Compound & Symmetry & Case & Method & Result & observed \\
\hline
trigonal Na$_{3}$In$_{3}$SeS$_{5}$ & P31m & at 1 GPa & PBEsol & lowest optical phonon at the zone centre (negative if imaginary) 82.06 cm⁻¹ & - \\
tetragonal LaZnSi & I4$_{1}$md & - & PBEsol & lowest optical phonon at the zone centre (negative if imaginary) 98.50 cm⁻¹ & - \\
orthorhombic TaCu & Pnma & - & PBEsol & lowest optical phonon at the zone centre (negative if imaginary) -47.20 cm⁻¹ & - \\
triclinic Bi$_{5}$SbWO$_{12}$ & P1 & +1.5% biaxial strain in the (010) plane & r2SCAN & lowest optical phonon at the zone centre (negative if imaginary) 58.53 cm⁻¹; mean electronic relative permittivity 5.709; long-wavelength refractive index (mean over directions) 2.389 & - \\
TaMoNiPt & Pmmm & - & r2SCAN & lowest optical phonon at the zone centre (negative if imaginary) 121.8 cm⁻¹ & - \\
rhombohedral Ca$_{3}$MoO$_{6}$ & R$\bar{3}$ & - & PBEsol & lowest optical phonon at the zone centre (negative if imaginary) 110.1 cm⁻¹; mean electronic relative permittivity 4.350; long-wavelength refractive index (mean over directions) 2.086; birefringence (extraordinary less ordinary index) -0.060 & - \\
tetragonal ScNi$_{2}$Ga$_{2}$ & I4/mmm & - & PBEsol & lowest optical phonon at the zone centre (negative if imaginary) 121.2 cm⁻¹ & - \\
rhombohedral TiVMo$_{2}$O$_{6}$ & R3 & +3.6% biaxial strain in the (0001) plane, other dimensions held & PET-OMat-S (machine-learned potential) & lowest optical phonon at the zone centre (negative if imaginary) 145.1 cm⁻¹ & - \\
hexagonal AlNi$_{2}$Cu$_{3}$ & P6/mmm & - & PBEsol & lowest optical phonon at the zone centre (negative if imaginary) -105.9 cm⁻¹ & - \\
Cs2FeCdC6N6 & Fm-3m & at 4 GPa & PBEsol & lowest optical phonon at the zone centre (negative if imaginary) -108.9 cm⁻¹ & - \\
orthorhombic ordered Zr$_{0.5}$Ti$_{0.5}$GeO$_{4}$ & Immm & at 10 GPa & HSE06 & lowest optical phonon at the zone centre (negative if imaginary) 46.44 cm⁻¹ & - \\
hexagonal lanthana & P$\bar{3}$m1 & +1.8% shear strain between [1-100] and [0001] & PBEsol & lowest optical phonon at the zone centre (negative if imaginary) 103.8 cm⁻¹; mean lattice thermal conductivity at 300 K 3.853 W/(m K); lattice thermal conductivity across the c axis at 300 K 3.895 W/(m K); lattice thermal conductivity along the c axis at 300 K 3.770 W/(m K); mean lattice thermal conductivity at 300 K with a single isotope of each element 3.854 W/(m K) & - \\
rhombohedral In$_{4}$NPAs$_{2}$ & R3m & -2% uniaxial strain along [1-100] & SevenNet-0 (machine-learned potential) & lowest optical phonon at the zone centre (negative if imaginary) 23.27 cm⁻¹ & - \\
hexagonal BaCaOSe & P6$_{3}$mc & - & LC-ωPBE & lowest optical phonon at the zone centre (negative if imaginary) 51.01 cm⁻¹ & - \\
monoclinic In$_{3}$AsS$_{3}$ & Cm & +4.5% uniaxial strain along [001] & HSE06 & lowest optical phonon at the zone centre (negative if imaginary) 38.07 cm⁻¹ & - \\
tetragonal MoNb$_{6}$Pd & I4/mmm & - & PBEsol & lowest optical phonon at the zone centre (negative if imaginary) 127.6 cm⁻¹; resistivity from phonons at 300 K (in the basal plane) 19.29 μΩ cm; resistivity from phonons at 300 K (along c) 30.72 μΩ cm; electron-phonon coupling constant λ 0.442; electrons' mean free path at 300 K 5.726 nm & - \\
orthorhombic Pb$_{3}$CdSSe$_{3}$ & Imm2 & +1% biaxial strain in the (001) plane & r²SCAN+rVV10 & lowest optical phonon at the zone centre (negative if imaginary) 18.76 cm⁻¹ & - \\
trigonal Co$_{2}$AlSi$_{2}$ & P$\bar{3}$m1 & +1.5% biaxial strain in the (10-10) plane & HSE12s & lowest optical phonon at the zone centre (negative if imaginary) 224.1 cm⁻¹ & - \\
tetragonal SrPtTe & I4$_{1}$md & - & PET-OMat-S (machine-learned potential) & lowest optical phonon at the zone centre (negative if imaginary) 35.55 cm⁻¹ & - \\
beta-gallium(III) oxide & - & - & r2SCAN & lowest optical phonon at the zone centre (negative if imaginary) 111.3 cm⁻¹; mean lattice thermal conductivity at 300 K 17.92 W/(m K); mean lattice thermal conductivity at 300 K with a single isotope of each element 18.10 W/(m K) & thermal conductivity 0.2 W/(cm K) (β) \\
orthorhombic SrAuGa$_{2}$Sn & Imm2 & - & PBEsol & lowest optical phonon at the zone centre (negative if imaginary) 40.45 cm⁻¹; electron-phonon coupling constant λ 0.430; electrons' mean free path at 300 K 8.912 nm & - \\
monoclinic Li$_{2}$LaYSe$_{4}$ & P2/m & - & r2SCAN & lowest optical phonon at the zone centre (negative if imaginary) 46.01 cm⁻¹; mean electronic relative permittivity 5.991; long-wavelength refractive index (mean over directions) 2.448 & - \\
tetragonal HgBe$_{4}$S$_{5}$ & I$\bar{4}$m2 & -1% uniaxial strain along [110] & r2SCAN & lowest optical phonon at the zone centre (negative if imaginary) 25.81 cm⁻¹; mean electronic relative permittivity 5.671; long-wavelength refractive index (mean over directions) 2.381 & - \\
corundum-type indium(III) oxide & - & +1.5% biaxial strain in the (11-20) plane & r2SCAN & lowest optical phonon at the zone centre (negative if imaginary) 124.0 cm⁻¹; mean electronic relative permittivity 4.526; long-wavelength refractive index (mean over directions) 2.127 & unstrained In2O3 (Ia-3): electronic permittivity 4.5; unstrained In2O3 (cubic, Tl2O3 type, Ia-3): refractive index 2.08 (at 589.3 nm) \\
monoclinic ordered SrZn$_{0.5}$Cd$_{1.5}$SnSi & C2 & on the lattice of Sr2ZnCd3Ge2Si2 & PBEsol & lowest optical phonon at the zone centre (negative if imaginary) -63.84 cm⁻¹ & - \\
rhombohedral In$_{3}$Al$_{2}$N$_{3}$Sb$_{2}$ & R3m & - & PBEsol & lowest optical phonon at the zone centre (negative if imaginary) 12.34 cm⁻¹ & - \\
tetragonal Ag$_{5}$Al & P4/mmm & - & PBEsol & lowest optical phonon at the zone centre (negative if imaginary) 58.03 cm⁻¹ & - \\
SnGe5C2 & R3m & +1.5% biaxial strain in the (0001) plane & PET-OMAD-S (machine-learned potential) & lowest optical phonon at the zone centre (negative if imaginary) 44.68 cm⁻¹ & - \\
rhombohedral SrPbSn$_{2}$O$_{6}$ & R3 & - & PBEsol & lowest optical phonon at the zone centre (negative if imaginary) 88.72 cm⁻¹; mean electronic relative permittivity 4.781; long-wavelength refractive index (mean over directions) 2.187; birefringence (extraordinary less ordinary index) -0.013 & - \\
orthorhombic Zr$_{2}$RuSi$_{2}$ & Immm & - & HSE06 & lowest optical phonon at the zone centre (negative if imaginary) 151.0 cm⁻¹ & - \\
tetragonal MgZr$_{2}$Rh & P4mm & at 4.5 GPa & PBEsol & lowest optical phonon at the zone centre (negative if imaginary) 134.9 cm⁻¹ & - \\
orthorhombic ordered Ba$_{0.5}$Sr$_{1.5}$CoPdN & Fmmm & +1% biaxial strain in the (010) plane & PBEsol & lowest optical phonon at the zone centre (negative if imaginary) -34.50 cm⁻¹ & - \\